Computed values

DFT-r2SCAN predicts that PrMg4Ga2 (space group Cmmm, no. 65) (remark: 4f moments left out) has a magnetic moment of 0.00 μB per atom.